DFT results

According to DFT-r2SCAN, ZnFe7 in Fm-3m has an electronic density of states at the Fermi level N(EF) of 0.54 per eV per atom. At the DFT-r2SCAN level, GaIr2Ni8 in C2/m shows an electronic density of states at the Fermi level N(EF) of 1.02 per eV per atom. At the DFT-r2SCAN level, Al4Rh5V in P4/mmm shows an electronic density of states at the Fermi level N(EF) of 0.36 per eV per atom. At the DFT-r2SCAN level, Mg2Sc6O in Fm-3m shows an electronic density of states at the Fermi level N(EF) of 0.81 per eV per atom. At the r2SCAN+U level, Cu2RhF6 in Pnnm shows an electronic density of states at the Fermi level N(EF) of 0.38 per eV per atom. At the r2SCAN+U level, brownmillerite GaMnCa2O5 in Ima2 shows an electronic density of states at the Fermi level N(EF) of 0.063 per eV per atom. At the DFT-r2SCAN level, AlIr2Mg2 in Immm shows an electronic density of states at the Fermi level N(EF) of 0.34 per eV per atom. According to DFT-r2SCAN, PtLa3Si3 in Imm2 has an electronic density of states at the Fermi level N(EF) of 0.58 per eV per atom. At the DFT-r2SCAN level, Pd5Mn2Si in Pbam shows an electronic density of states at the Fermi level N(EF) of 0.22 per eV per atom. According to DFT-r2SCAN, Al2NiZr in Cmcm has an electronic density of states at the Fermi level N(EF) of 0.36 per eV per atom. According to DFT-r2SCAN, Fe3BaGe2 in P63/mmc has an electronic density of states at the Fermi level N(EF) of 0.65 per eV per atom. At the DFT-r2SCAN level, Au6RhSc2 in C2/m shows an electronic density of states at the Fermi level N(EF) of 0.32 per eV per atom. According to DFT-r2SCAN, MgPd4Ga3 in R-3m has an electronic density of states at the Fermi level N(EF) of 0.30 per eV per atom. At the DFT-r2SCAN level, Sn2RuCa in Cmcm shows an electronic density of states at the Fermi level N(EF) of 0.51 per eV per atom. According to DFT-r2SCAN, Pt2CaSb2 in P21/m has an electronic density of states at the Fermi level N(EF) of 0.36 per eV per atom. According to r2SCAN+U+rVV10, RbV4Cl11 in Pmma has an electronic density of states at the Fermi level N(EF) of 0.17 per eV per atom. At the DFT-r2SCAN level, Sr2RhPt3In4 in P-4m2 shows an electronic density of states at the Fermi level N(EF) of 0.41 per eV per atom. At the DFT-r2SCAN level, Y2HfRh3 in P-3m1 shows an electronic density of states at the Fermi level N(EF) of 0.59 per eV per atom. According to r2SCAN+U, IrFeSr4O8 in Cmmm has an electronic density of states at the Fermi level N(EF) of 0.39 per eV per atom. According to DFT-r2SCAN, Ga5Ag5Ca2 in Pmmm has an electronic density of states at the Fermi level N(EF) of 0.31 per eV per atom. At the DFT-r2SCAN level, CaY2Ga6 in P6/mmm shows an electronic density of states at the Fermi level N(EF) of 0.37 per eV per atom. According to DFT-r2SCAN, AuLa2Ge in P21/m has an electronic density of states at the Fermi level N(EF) of 0.70 per eV per atom. According to DFT-r2SCAN, Ga3MgSr in I-4m2 has an electronic density of states at the Fermi level N(EF) of 0.25 per eV per atom. According to r2SCAN+rVV10, Au4Ba3As4 in C2/m has an electronic density of states at the Fermi level N(EF) of 0.15 per eV per atom.